When the reaction [C7H5O2]* + MoO2Cl2 → Cl* + [C7H5O2]MoO2Cl at a full inhibitor layer of benzoic acid (bound by PhCOOH + NH2* → C7H5O2* + NH3; 4.3 per nm²), less one molecule per cell, on amorphous Si3N4 with 4.3 NH2 and 4.3 NH per nm² (1.16 nm² cell, gas at 10 Pa) is calculated with transition-state theory on optB88-vdW//r2SCAN+rVV10 (remark: not checked against measurements; an unconfirmed saddle; its edge-sharing tetrahedra may be unusually reactive; one patch of a glass that a learned potential made; the slab has a lower form; with estimated vibrations), the base-10 logarithm of the unimolecular rate constant from the adsorbed state in s⁻¹ at 400 °C is -2.4.

When the reaction [C6H6N]* + Mo(cht)(CO)3 → [C6H6N]Mo(cht)(CO)2* + CO (Mo(cht)(CO)3 = tricarbonyl(cycloheptatriene)molybdenum) at a full inhibitor layer of aniline (bound by aniline → C6H6N* + ½ H2; 4.5 per nm²) on clean TiN(100) surface (lateral cell area 1.78 nm², under 10 Pa of gas) is calculated with transition-state theory on optB88-vdW//r2SCAN+rVV10 (remark: not checked against measurements; from a constrained structure, not a true saddle; with estimated vibrations), the base-10 logarithm of the unimolecular rate constant from the adsorbed state in s⁻¹ at 250 °C is -39.1.

When the reaction Ru(tmm)(CO)3 → Ru(tmm)(CO)2* + CO* (Ru(tmm)(CO)3 = tricarbonyl(trimethylenemethane)ruthenium) at a full inhibitor layer of butylamine (bound by BuNH2 → C4H10N* + ½ H2; 6.1 per nm²), less one molecule per cell, on pristine Cu(111) (lateral cell area 1.48 nm², under 10 Pa of gas) is calculated with transition-state theory on optB88-vdW//r2SCAN+rVV10 (remark: not checked against measurements; an unconfirmed saddle; with estimated vibrations), the base-10 logarithm of the unimolecular rate constant from the adsorbed state in s⁻¹ at 250 °C is -17.6, the base-10 logarithm of the reverse rate coefficient in s⁻¹ at 250 °C is 11.4 and the log10 of forward reaction events per site per second at 250 °C, disregarding the reverse reaction is -25.3.

We ran transition-state theory on optB88-vdW//r2SCAN+rVV10 on the reaction O-H* + Ru(EtCp)2 → O-Ru(EtCp)* + EtCpH (Ru(EtCp)2 = bis(ethylcyclopentadienyl)ruthenium) at a full inhibitor layer of aniline (bound by aniline + OH* → C6H6N* + H2O; 3.3 per nm²) on (0001) facet of hexagonal La2O3 bearing 10.0 hydroxyl (OH) groups per square nanometer (lateral cell area 1.20 nm², under 10 Pa of gas) (remark: not checked against measurements; from a constrained structure, not a true saddle; the slab has a lower form; the surface has many forms, and lower ones may exist; with estimated vibrations) and found that its base-10 logarithm of the unimolecular rate constant from the adsorbed state in s⁻¹ at 250 °C is -40.0.

We ran transition-state theory on r2SCAN+rVV10 on the reaction HfCl4 → HfCl3* + Cl* at a full inhibitor layer of ethanol (bound by EtOH → C2H5O* + ½ H2; 5.7 per nm²) on pristine Ru(0001) (lateral cell area 1.57 nm², under 10 Pa of gas) (remark: not checked against measurements; a higher saddle may lie on the way; from a constrained structure, not a true saddle; the inhibitors move aside, over an unknown barrier; the top may be a constrained point on the way into the layer; with estimated vibrations) and found that its base-10 logarithm of the unimolecular rate constant from the adsorbed state in s⁻¹ at 250 °C is 6.7.

We ran transition-state theory on rev-vdW-DF2//r2SCAN+rVV10 on the reaction Cl* + Hf(MeCp)2Me(OMe) → OMe* + Hf(MeCp)2MeCl (Hf(MeCp)2Me(OMe) = methoxo(methyl)bis(methylcyclopentadienyl)hafnium) on (-111) facet of monoclinic HfO2 bearing 2.3 terminal and 6.9 bridging chlorine atoms per square nanometer (lateral cell area 1.31 nm², under 10 Pa of gas) (remark: this method missed its lab check on sticking probabilities; includes the strain of a crowded layer; with estimated vibrations) and found that its base-10 logarithm of the unimolecular rate constant from the adsorbed state in s⁻¹ at 250 °C is -7.2.

When the reaction O-[C3H9Si]* + GaCl3 → O-GaCl2* + [C3H9Si]Cl at a full inhibitor layer of (dimethylamino)trimethylsilane (bound by SiMe3(NMe2) + H* → SiC3H9* + C2H7N; 2.8 per nm²) on a-SiO2 with an OH site density of 4.1 sites/nm² (lateral cell area 1.45 nm², under 10 Pa of gas) is calculated with transition-state theory on optB88-vdW//r2SCAN+rVV10 (remark: not checked against measurements; one patch of a glass that a learned potential made; the slab has a lower form; with estimated vibrations), the base-10 logarithm of the unimolecular rate constant from the adsorbed state in s⁻¹ at 250 °C is -2.3.

We ran transition-state theory on rev-vdW-DF2//r2SCAN+rVV10 on the reaction [C4H9S]* + WOCl4 → Cl* + [C4H9S]WOCl3 at a full inhibitor layer of butanethiol (bound by BuSH → C4H9S* + ½ H2; 6.1 per nm²) on pristine W(110) (lateral cell area 1.48 nm², under 10 Pa of gas) (remark: not checked against measurements; from a constrained structure, not a true saddle; the adsorbed precursor is ionized, so this holds only at about one per cell; the top may be a constrained point on the way into the layer; with estimated vibrations) and found that its base-10 logarithm of the unimolecular rate constant from the adsorbed state in s⁻¹ at 400 °C is -21.0.